- tricalcium silicate in #215: TASK (remark: doubtful) hole mass (harmonic mean over directions) 2.411 m_e
- Pd5SnSe2 in I4/mmm, -1.5% biaxial strain in the (001) plane: r2SCAN+D3(BJ) density of states within about 0.2 eV of the Fermi level 0.347 states/eV per atom, energy relative to the unstrained cell 3.491 meV/atom, mean in-plane stress, positive in tension -2.342 GPa